Computed values

We ran DFT (LDA) on a 2D sheet of CdCl2-type NiCl₂ (4-layer-thick film) and found that its valence band maximum below the vacuum level is 6.5 eV.
When the (110) facet of chalcopyrite BeSnAs₂ (slab thickness = 15.8 Å) is calculated with DFT (PBEsol), the valence band maximum below the vacuum level is 4.9 eV.
When the (110) facet of ScGaAlN₃ in I4mm, #107 (slab thickness = 4.3 Å) is calculated with DFT (LDA), the valence band maximum below the vacuum level is 4.5 eV.
We ran DFT (r2SCAN) on the (100) facet of ordered Zr₀.₂₅Ti₀.₇₅O₂ in Cmmm, #65 (slab thickness = 9.7 Å) and found that its valence band maximum below the vacuum level is 7.6 eV.
We ran HSE06+D3(BJ) on the (110) surface of LiAsSe2 in C2/m (5.4 Å film) and found that its valence band maximum below the vacuum level is 5.4 eV.
When the (010) facet of ordered Sn₀.₅Ge₀.₅Te in Cm, #8 (slab thickness = 4.3 Å) is calculated with hybrid DFT (HSE06), the valence band maximum below the vacuum level is 4.6 eV.
We ran DFT (PBEsol) on the (100) facet of InGa₂Sb₃ in Imm2, #44 (slab thickness = 8.8 Å) and found that its valence band maximum below the vacuum level is 4.6 eV.
When the (100) facet of ordered In₀.₈Al₀.₂As in I4̄m2, #119 (slab thickness = 8.5 Å) is calculated with DFT (r2SCAN), the valence band maximum below the vacuum level is 5.2 eV.
We ran DFT (PBE) on the (112̄0) facet of ordered Na₁.₅Li₁.₅Sb in P3m1, #156 (slab thickness = 12.7 Å) and found that its valence band maximum below the vacuum level is 3.6 eV.
When the (010) facet of ordered GaAs₀.₅P₀.₅ in Cm, #8 (slab thickness = 17.6 Å) is calculated with DFT (PBEsol), the valence band maximum below the vacuum level is 5.0 eV.
We ran DFT (PBE) on the (110) facet of zinc-blende BP in F4̄3m, #216 (slab thickness = 9.6 Å) and found that its valence band maximum below the vacuum level is 5.6 eV.
We ran DFT (PBE) on the (001) facet of Cu₄TiS₄ in I4̄2m, #121 (slab thickness = 16.0 Å) and found that its valence band maximum below the vacuum level is 5.6 eV.
When the (112̄0) facet of NaTaN₂ in R3̄m, #166 (slab thickness = 6.2 Å) is calculated with DFT (PBEsol), the valence band maximum below the vacuum level is 3.9 eV.
When a 2D sheet of Ge₂NI in Pmn2₁, #31 (2-layer-thick film) is calculated with DFT (PBE), the valence band maximum below the vacuum level is 4.9 eV.
When the (010) facet of Ga₂Te₃ in Cc, #9 (slab thickness = 19.3 Å) is calculated with HSE06@PBE, the valence band maximum below the vacuum level is 5.3 eV.
When the (111) surface of K2S in Fm-3m (4.3 Å film) is calculated with DFT (r2SCAN), the valence band maximum below the vacuum level is 3.2 eV.
When the (11-20) surface of Mg4S2SeTe in P3m1 (4.2 Å film) is calculated with DFT (PBEsol), the valence band maximum below the vacuum level is 6.2 eV.
We ran PBEsol+D3(BJ) on the (112̄0) facet of wurtzite GaP (slab thickness = 3.8 Å) and found that its valence band maximum below the vacuum level is 5.9 eV. In the lab, GaP (F-43m) shows an ionisation energy of 6.05 eV.
We ran DFT (LDA) on a 2D sheet of NbS₂Cl₂ in C2/m, #12 (layer count 1) and found that its valence band maximum below the vacuum level is 5.8 eV.
When a (001)-oriented film of SrS (around 9 angstroms thick, outermost strontium swapped out for calcium) is calculated with optB88-vdW, the valence band maximum below the vacuum level is 4.9 eV.
We ran PBE+D3(BJ) on a sheet of W4S7Te in Cm (2 layers) (remark: doubtful) and found that its valence band maximum below the vacuum level is 5.6 eV.
We ran HSE06@PBE on the (112̄0) facet of ordered AlP₀.₅As₀.₅ in P3m1, #156 (slab thickness = 4.0 Å) and found that its valence band maximum below the vacuum level is 6.3 eV.
We ran DFT (PBEsol) on the (112̄0) facet of ordered Cd₀.₈Hg₀.₂S in R3m, #160 (slab thickness = 8.3 Å) and found that its valence band maximum below the vacuum level is 5.9 eV.
We ran DFT (PBE) on the (112̄0) facet of PbSnTe₂ in R3̄m, #166 (slab thickness = 8.9 Å) and found that its valence band maximum below the vacuum level is 4.5 eV.